Simulation summary

orthorhombic InW2N5 (space group Pnnm, No. 58) by r2SCAN meta-GGA => density 7.56 g cm⁻³, ΔE vs. competing phases 118 meV/atom, cohesive energy of the solid 5.54 eV atom⁻¹
orthorhombic PbMg2O4 (space group Imma, No. 74) by r2SCAN meta-GGA => V/N 12.3 Å^3/atom
BaZn4O5 (space group C2) by r2SCAN meta-GGA => computed band-gap energy 1.36 eV
cubic Ti4Cu8Zn3Al (space group Pm-3m, No. 221) by r2SCAN meta-GGA => computed band-gap energy 0.00 eV